Calculated properties

With DFT (r2SCAN), we obtain for Nd8CoGa3 (P63mc) an electrons per atom (filled shells, Nd 5d) of 2.2, a band centre from the Fermi level (filled shells, Nd 5d) of -1.54 eV, an electrons per atom (filled shells, Co 3d) of 7.8, a band centre from the Fermi level (filled shells, Co 3d) of -1.92 eV, an electrons per atom (filled shells, Ga 4s) of 1.2 and a band centre from the Fermi level (filled shells, Ga 4s) of -6.10 eV.
With DFT (r2SCAN), we obtain for MnPtGe (Pnma) an electrons per atom (filled shells, Mn 3d) of 5.5, a band centre from the Fermi level (filled shells, Mn 3d) of -3.45 eV, an electrons per atom (filled shells, Pt 5d) of 9.0, a band centre from the Fermi level (filled shells, Pt 5d) of -4.29 eV, an electrons per atom (filled shells, Ge 4s) of 1.5 and a band centre from the Fermi level (filled shells, Ge 4s) of -9.40 eV.
Calculations on C<sub>8</sub>H<sub>14</sub>Cl<sub>2</sub>N<sub>2</sub>O<sub>2</sub>Pd (P-1) with r²SCAN+rVV10 yield an electrons per atom (filled shells, N 2p) of 3.7, a band centre from the valence band top (filled shells, N 2p) of -4.98 eV, an electrons per atom (filled shells, H 1s) of 0.7, a band centre from the valence band top (filled shells, H 1s) of -5.54 eV, an electrons per atom (filled shells, Pd 4d) of 8.7 and a band centre from the valence band top (filled shells, Pd 4d) of -1.60 eV.
Calculations on SmMn<sub>4</sub>Co<sub>8</sub> (I4/mmm) with DFT (r2SCAN) yield an electrons per atom (filled shells, Sm 5d) of 2.5, a band centre from the Fermi level (filled shells, Sm 5d) of -2.47 eV, an electrons per atom (filled shells, Mn 3d) of 5.8, a band centre from the Fermi level (filled shells, Mn 3d) of -2.07 eV, an electrons per atom (filled shells, Co 3d) of 7.7 and a band centre from the Fermi level (filled shells, Co 3d) of -2.50 eV.
Calculations on Y<sub>2</sub>MgRh<sub>2</sub> (C2/c) with DFT (r2SCAN) yield an electrons per atom (filled shells, Y 4d) of 2.0, a band centre from the Fermi level (filled shells, Y 4d) of -2.20 eV, an electrons per atom (filled shells, Rh 4d) of 8.6 and a band centre from the Fermi level (filled shells, Rh 4d) of -2.35 eV.
Calculations on GST124 (R3m) with r²SCAN+rVV10 yield an electrons per atom (filled shells, Ge 4s) of 1.8, a band centre from the valence band top (filled shells, Ge 4s) of -7.67 eV, an electrons per atom (filled shells, Ge 4p) of 2.3, an electrons per atom (filled shells, Sb 5s) of 1.9, a band centre from the valence band top (filled shells, Sb 5s) of -9.39 eV and an electrons per atom (filled shells, Sb 5p) of 2.8.
Calculations on Pt<sub>3</sub>CuAu<sub>2</sub> (P-3m1) with DFT (r2SCAN) yield an electrons per atom (filled shells, Pt 5d) of 9.1, a band centre from the Fermi level (filled shells, Pt 5d) of -2.97 eV, an electrons per atom (filled shells, Cu 3d) of 9.7, a band centre from the Fermi level (filled shells, Cu 3d) of -2.20 eV, an electrons per atom (filled shells, Au 5d) of 9.7 and a band centre from the Fermi level (filled shells, Au 5d) of -4.24 eV.
Calculations on Ba<sub>3</sub>PaPu<sub>2</sub>O<sub>9</sub> (C2/m) with r²SCAN+U yield an electrons per atom (filled shells, Pu 6d) of 1.4, a band centre from the valence band top (filled shells, Pu 6d) of -4.90 eV, an electrons per atom (filled shells, Pu 5f) of 5.0, a band centre from the valence band top (filled shells, Pu 5f) of -1.77 eV, an electrons per atom (filled shells, O 2p) of 4.8 and a band centre from the valence band top (filled shells, O 2p) of -4.29 eV.
With DFT (r2SCAN), we obtain for Y3ZnC (Pm-3m) an electrons per atom (filled shells, Y 4d) of 2.0, a band centre from the Fermi level (filled shells, Y 4d) of -1.60 eV, an electrons per atom (filled shells, Zn 3d) of 10, a band centre from the Fermi level (filled shells, Zn 3d) of -6.58 eV, an electrons per atom (filled shells, C 2p) of 3.4 and a band centre from the Fermi level (filled shells, C 2p) of -2.01 eV.
Calculations on Fe3O2F2 (Pmma) with r²SCAN+U yield an electrons per atom (filled shells, Fe 3d) of 6.2, a band centre from the valence band top (filled shells, Fe 3d) of -3.79 eV, an electrons per atom (filled shells, O 2p) of 5.3, a band centre from the valence band top (filled shells, O 2p) of -4.21 eV, an electrons per atom (filled shells, F 2p) of 5.7 and a band centre from the valence band top (filled shells, F 2p) of -6.37 eV.
Calculations on Zr<sub>2</sub>Be<sub>2</sub>Tl (Cmmm) with DFT (r2SCAN) yield an electrons per atom (filled shells, Zr 4d) of 2.9, a band centre from the Fermi level (filled shells, Zr 4d) of -1.50 eV, an electrons per atom (filled shells, Tl 6s) of 1.2, a band centre from the Fermi level (filled shells, Tl 6s) of -7.22 eV, an electrons per atom (filled shells, Tl 6p) of 2.2 and a band centre from the Fermi level (filled shells, Tl 6p) of -2.27 eV.
Calculations on KCuRe<sub>2</sub>O<sub>8</sub> (P-3) with DFT (r2SCAN) yield an electrons per atom (filled shells, K 3p) of 6.0, a band centre from the valence band top (filled shells, K 3p) of -13.89 eV, an electrons per atom (filled shells, Cu 3d) of 9.6, a band centre from the valence band top (filled shells, Cu 3d) of -0.62 eV, an electrons per atom (filled shells, Re 5d) of 3.9 and a band centre from the valence band top (filled shells, Re 5d) of -7.05 eV.
Calculations on Mg<sub>4</sub>Pd<sub>5</sub>Ag (P4/mmm) with DFT (r2SCAN) yield an electrons per atom (filled shells, Pd 4d) of 9.6, a band centre from the Fermi level (filled shells, Pd 4d) of -3.05 eV, an electrons per atom (filled shells, Ag 4d) of 9.9 and a band centre from the Fermi level (filled shells, Ag 4d) of -4.50 eV.
With r²SCAN+U+rVV10, we obtain for BaAgMnCl6 (P-31c) an electrons per atom (filled shells, Cl 3p) of 5.6 and a band centre from the Fermi level (filled shells, Cl 3p) of -2.42 eV.
Calculations on Ca<sub>2</sub>RhPtSn<sub>4</sub> (Amm2) with DFT (r2SCAN) yield an electrons per atom (filled shells, Sn 5p) of 2.9 and a band centre from the Fermi level (filled shells, Sn 5p) of -3.22 eV.
With DFT (r2SCAN), we obtain for orthorhombic Ba1 N5 Np1 Th2 (Immm, #71) an electrons per atom (filled shells, Ba 5p) of 5.9, a band centre from the valence band top (filled shells, Ba 5p) of -14.10 eV, an electrons per atom (filled shells, Th 6d) of 1.7, a band centre from the valence band top (filled shells, Th 6d) of -3.26 eV, an electrons per atom (filled shells, Th 5f) of 0.6 and a band centre from the valence band top (filled shells, Th 5f) of -2.45 eV.
Calculations on Rb7Au5H2 (Immm) with DFT (r2SCAN) yield an electrons per atom (filled shells, Rb 4p) of 6.0, a band centre from the Fermi level (filled shells, Rb 4p) of -13.28 eV, an electrons per atom (filled shells, Au 5d) of 9.9, a band centre from the Fermi level (filled shells, Au 5d) of -4.24 eV, an electrons per atom (filled shells, H 1s) of 1.3 and a band centre from the Fermi level (filled shells, H 1s) of -5.90 eV.
Calculations on La<sub>2</sub>FeO<sub>5</sub> (Pnma) with r²SCAN+U yield an electrons per atom (filled shells, La 5d) of 1.1, a band centre from the Fermi level (filled shells, La 5d) of -2.34 eV, an electrons per atom (filled shells, La 4f) of 0.2, a band centre from the Fermi level (filled shells, La 4f) of -1.32 eV, an electrons per atom (filled shells, Fe 3d) of 5.7 and a band centre from the Fermi level (filled shells, Fe 3d) of -5.27 eV.
Calculations on Hf<sub>2</sub>AuGa<sub>2</sub> (P4/mbm) with DFT (r2SCAN) yield an electrons per atom (filled shells, Ga 4p) of 2.5 and a band centre from the Fermi level (filled shells, Ga 4p) of -3.70 eV.
With r²SCAN+U, we obtain for K2CrH2F8 (P21/c) an electrons per atom (filled shells, F 2p) of 5.6 and a band centre from the valence band top (filled shells, F 2p) of -2.90 eV.
With r²SCAN+rVV10, we obtain for NaNpSe<sub>2</sub> (R-3m) an electrons per atom (filled shells, Np 6d) of 1.9, an electrons per atom (filled shells, Np 5f) of 4.2, a band centre from the valence band top (filled shells, Np 5f) of -0.78 eV, an electrons per atom (filled shells, Se 4p) of 4.7 and a band centre from the valence band top (filled shells, Se 4p) of -3.05 eV.
With r²SCAN+U, we obtain for Ba3MgNp2O9 (C2) an electrons per atom (filled shells, Ba 5p) of 5.9, a band centre from the valence band top (filled shells, Ba 5p) of -12.20 eV, an electrons per atom (filled shells, Np 6d) of 1.6, a band centre from the valence band top (filled shells, Np 6d) of -4.02 eV, an electrons per atom (filled shells, Np 5f) of 3.6 and a band centre from the valence band top (filled shells, Np 5f) of -1.76 eV.
With DFT (r2SCAN), we obtain for Mg<sub>6</sub>ZnBi (Amm2) an electrons per atom (filled shells, Zn 3d) of 10, a band centre from the Fermi level (filled shells, Zn 3d) of -7.43 eV, an electrons per atom (filled shells, Bi 6s) of 1.9, a band centre from the Fermi level (filled shells, Bi 6s) of -11.55 eV, an electrons per atom (filled shells, Bi 6p) of 4.6 and a band centre from the Fermi level (filled shells, Bi 6p) of -3.44 eV.
With DFT (r2SCAN), we obtain for Cu3GeSeS3 (Cm) an electrons per atom (filled shells, Cu 3d) of 9.7, a band centre from the Fermi level (filled shells, Cu 3d) of -2.21 eV, an electrons per atom (filled shells, Ge 4s) of 1.3, a band centre from the Fermi level (filled shells, Ge 4s) of -10.29 eV, an electrons per atom (filled shells, Ge 4p) of 2.2 and an electrons per atom (filled shells, Se 4p) of 4.6.